Calculated properties

## Ta4FePt (No. 124), (101) surface plane, 3.9 Å thick layer
DFT-r2SCAN results
mean distance to the nearest neighbour: 2.423 Å
distance between the film's outermost nuclei: 2.299 Å
shortest distance between two atoms: 2.255 Å

## TiV6Mo5, (010)-oriented film, ~13 Å thick ({110} of the parent cubic lattice)
DFT-PBEsol results
lattice constant a: 4.298 Å
lattice constant b: 6.081 Å
mean distance to the nearest neighbour: 2.567 Å
height between the outermost atoms: 10.71 Å

## TiTaNi2AlSi3 (No. 25)
DFT (LDA) results
remark: doubtful: the cell and its end members may not have kept one structure
energy of mixing from TiTaNi2Al4 and TiTaNi2Si4 in the Pmm2 structure: -6.312 meV/atom

## Zr3TiN4 (P-1)
DFT (LDA) results
density of states within about 0.4 eV of the Fermi level: 0.380 states/eV per atom

## V3WAl2C2 (P3m1), (11-20) surface, 7.3 Å film
DFT-HSE06 results
density of states within about 0.2 eV of the Fermi level: 0.286 states/eV per atom

## W8Cr (No. 139)
DFT-PBEsol results
bulk modulus: 316 GPa

## Mn2Fe (No. 12), (100) surface plane, 17.3 Å thick layer
DFT-r2SCAN results
density of states within about 0.2 eV of the Fermi level: 1.133 states/eV per atom

## Au2CuSn3 (No. 63), (010) surface plane, 11.2 Å thick layer
DFT-r2SCAN results
remark: doubtful
work function: 4.40 eV

## Co4NiAl5 (P4/mmm), (110) surface, 6.0 Å film
DFT-PBEsol results
work function: 4.89 eV

## Ca2ScRh7P3 (I-4m2), neutral P vacancy (5-fold site), 26-atom cell
TASK results
density of states within about 0.4 eV of the Fermi level: 0.568 states/eV per atom

## ordered Hg0.5Zn0.5Se (No. 115), Al at the Zn position, sublattice concentration 1/8
DFT-HSE06 results
calculated widest gap near the Fermi level: 0.791 eV
calculated gap between filled and empty levels: 0.000 eV

## Mo3Ge2Si4 (No. 139), Bi at the Ge position, with 25% bismuth
DFT-PBEsol results
density of states within about 0.4 eV of the Fermi level: 0.225 states/eV per atom

## BaSc2Pt2 (I4/mmm), Ti substituting for Sc, 1 in 10
DFT-r2SCAN results
substitution energy: 0.84 eV

## CaGa2SiN4 (No. 121), (100) surface plane, 4.9 Å thick layer
DFT-HSE06 results
ionization potential: 5.46 eV

## ordered Cd0.5Zn0.5S (No. 8), (010) surface plane, 7.9 Å thick layer
DFT-r2SCAN results
electron affinity: 3.84 eV

## lutetium stannate (No. 227), Ti at the Lu position, sublattice concentration 1/8
DFT-r2SCAN results
lattice constant a: 10.29 Å
mean distance from the doped site to its 8 nearest neighbours: 2.420 Å
change in volume per atom: -0.301 %

## ordered Zr0.25Ti0.75CoNiZn (No. 23)
DFT-r2SCAN results
mean distance from Zr to its 12 nearest neighbours: 2.668 Å

## Ni3Cu (No. 25), Au at the Ni position (site 1 of 3), sublattice concentration 1/24
DFT-r2SCAN results
density of states within about 0.4 eV of the Fermi level: 1.060 states/eV per atom
spin polarisation near the Fermi level: -69.17 %
net spin moment of the cell: 14.63 μB
largest spin moment on one atom: 0.755 μB

## KNaPtAs2 (Cmcm)
WC results
remark: doubtful: it includes the strain energy of another functional's geometry
formation energy: -0.45 eV per atom

## ordered Hf0.25Zr0.75O2 (No. 121), neutral Hf-site vacancy, 48-atom simulation cell
DFT-r2SCAN results
mean outward shift of the defect site's first shell of neighbours: 0.042 Å
largest shift of a host atom: 0.216 Å

## ordered Hf0.5Zr0.5As0.5P0.5 (No. 160), neutral N in an interstitial position, 28-atom simulation cell
DFT-PBEsol results
density of states within about 0.4 eV of the Fermi level: 0.227 states/eV per atom

## CsNaPo (No. 129)
HSEsol results
calculated band gap: 1.95 eV

## Cu2ZnSiS4 (Pmn21), Ge substituting for Si, 1 in 4
evGW0@r2SCAN results
calculated widest gap near the Fermi level: 2.055 eV
calculated gap between filled and empty levels: 2.055 eV
experimental value: undoped Cu2ZnSiS4 (orthorhombic, wurtzite-derived, Pmn21): band gap = 3.04 eV

## Ag4Sn2Se5 (No. 166), (10-11) surface plane, 3.6 Å thick layer
DFT-PBEsol results
density of states within about 0.2 eV of the Fermi level: 0.604 states/eV per atom

## La2BiO2 (No. 139)
vdW-DF results
density of states within about 0.4 eV of the Fermi level: 0.178 states/eV per atom

## ordered CuIn0.75Al0.25O2 (No. 12), neutral O self-interstitial, 32-atom simulation cell
PBEsol+DMFT results
largest lasting moment of a d shell in the paramagnet: 0.004 μB
largest instantaneous moment of a d shell: 0.260 μB

## Mg2Zn4SSe5 (P3m1)
SevenNet-l3i5 (machine-learned potential) results
shear modulus (Hill average): 18.09 GPa
Young's modulus (Hill average): 48.70 GPa
elastic constant C11: 77.06 GPa
elastic constant C12: 41.64 GPa
elastic constant C13: 34.66 GPa
elastic constant C33: 99.43 GPa

## In2SnO5 (Cmcm), (001) surface, 10.5 Å film
DFT-PBEsol results
ionization potential: 7.14 eV

## ordered Cd0.8Zn0.2S0.8Te0.2 (No. 44), (010) surface plane, 8.3 Å thick layer
DFT-r2SCAN results
ionization potential: 5.34 eV

## CaFeO3 (Pnma), (100) surface, 7.9 Å film
DFT-HSE06 results
remark: doubtful
calculated band gap: 0.62 eV

## ordered Cu2Mo0.5W1.5O7 (No. 1)
DFT-r2SCAN results
mean distance from W to its 4 nearest neighbours: 1.844 Å

## dithallium oxide (No. 166), neutral Tl-site vacancy (site 2 of 2), 24-atom simulation cell
r2SCAN+rVV10 results
net spin moment of the cell: 1 μB
largest spin moment on one atom: 0.165 μB